First-principles data

We ran PET-OMat-S (machine-learned potential) on Cr2NiO3 (space group P-3m1) and found that its volume per atom is 10.4 Å³/atom.
When InGaAl2N4 (space group Pm) is calculated with r²SCAN, the volume per atom is 11.8 Å³/atom.